When a neutral Sr interstitial in Ba4Sr5Ir (I4/mmm) (30-atom cell) is calculated with HSE06, the N(E) within ~0.4 eV of E_F is 0.909 states/eV per atom.
We ran GGA-PBEsol on the Hf4CuZn(110) surface (P4/mmm) (8.9 Å film) and found that its work function φ is 4.16 eV.